First-principles data

GFN1-xTB (tight binding) gives ZrSe<sub>3</sub> (P2<sub>1</sub>/m) (uniaxial strain ∥ [010]: +2%) a minimum optical phonon frequency ω<sub>min</sub> at the Γ point (imaginary modes negative) of 45.36 cm^-1.